First-principles data

| compound | symmetry | case | theory | result |
|---|---|---|---|---|
| La2Pd2SbP | P-6m2 | - | r²SCAN | colour CIELAB (L*) 73; colour CIELAB (a*) 1; colour CIELAB (b*) 7; colour CIELAB (C*) 7 |
| tetragonal Cl7 Ge2 Rb3 | #139 | - | r2SCAN+rVV10 | mean Bader charge (Rb) 0.88 e; mean Bader charge (Ge) 1.17 e; mean Bader charge (Cl) -0.71 e |
| rhombohedral Al3 Zn1 Zr2 | #166 | - | r²SCAN | states at the Fermi level 0.42 per eV per atom |
| Pb3Bi2Se2S4 | R-3m | - | r2SCAN+rVV10 | mean electron effective mass 0.23 electron masses |
| rhombohedral F6 In1 Nb1 | #166 | - | r²SCAN | mean Bader charge (In) 0.99 e; mean Bader charge (Nb) 3.14 e; mean Bader charge (F) -0.69 e |
| orthorhombic Bi1 In3 | #71 | - | HSE | calculated band gap 0.00 eV |
| tetragonal Al4 Ir5 Mn1 | #123 | - | r²SCAN | volume 13.6 Å³ per atom |
| hexagonal Br1 O1 Tl3 | #194 | - | r2SCAN+rVV10 | electrons per atom (filled shells, Tl 6s) 1.7; band centre from the valence band top (filled shells, Tl 6s) -4.21 eV; electrons per atom (filled shells, Tl 6p) 0.8; band centre from the valence band top (filled shells, Tl 6p) -3.32 eV; electrons per atom (filled shells, O 2p) 4.9; band centre from the valence band top (filled shells, O 2p) -2.22 eV |
| monoclinic Ag2 As2 Se5 | #12 | - | r2SCAN+rVV10 | mean Bader charge (Ag) 0.39 e; mean Bader charge (As) 0.53 e; mean Bader charge (Se) -0.37 e |
| RbGaBr3 | P21/c | - | r2SCAN+rVV10 shifted to the HSE06 gap | onset of direct absorption at 1 per μm 4.45 eV; calculated onset above band gap 0.10 eV; onset of direct absorption at 10 per μm 4.46 eV; direct absorption at 589 nm 0.00 per μm; efficiency of an ideal solar cell 0.5 μm thick by direct absorption 0.0 % |
| rhombohedral Na4 Sc3 Se8 V1 | #166 | - | r²SCAN | field gradient Vzz (Sc) 0.30 ×10²¹ V/m²; field gradient's asymmetry (Sc) 0.64; quadrupole coupling size (Sc) 1.62 MHz; highest NQR line (Sc) 0.332 MHz; field gradient Vzz (V) 7.03 ×10²¹ V/m²; field gradient's asymmetry (V) 0.24 |
| triclinic C<sub>28</sub>H<sub>24</sub>N<sub>2</sub>O<sub>4</sub>S<sub>4</sub> | #2 | - | r2SCAN+rVV10 | formation energy -0.13 eV per atom |
| NbV8Mo3 | P3m1 | - | r²SCAN | formation energy -0.01 eV per atom |
| ScTa4C4 | I4/m | - | r²SCAN | mean Bader basin volume (Sc) 10.1 Å³; mean Bader basin volume (Ta) 13.4 Å³; mean Bader basin volume (C) 12.3 Å³ |
| orthorhombic Br4 Cl3 Cs3 Sn2 | #71 | 119Sn Mössbauer spectrum | r2SCAN+rVV10 | isomer shift against CaSnO3 or SnO2 (Sn) 4.14 mm/s; quadrupole splitting (Sn) -0.16 mm/s; field gradient Vzz (Sn) 1.75 ×10²¹ V/m²; field gradient's asymmetry (Sn) 0.75 |
| tetragonal Ca2 Pt2 Sr1 | #127 | - | r²SCAN | nearest neighbours (Pt–Pt) 2.77 Å; nearest neighbours (Ca–Pt) 3.06 Å; nearest neighbours (Sr–Pt) 3.11 Å |